[PBE+U] CuEuS₃Tm [Cmcm]: formation energy = -1.9 eV/atom
[HSE06+D3] C₂H₈MgN₂O₄Te₂ [P2₁/c], at 8 GPa: calculated band gap = 3.2 eV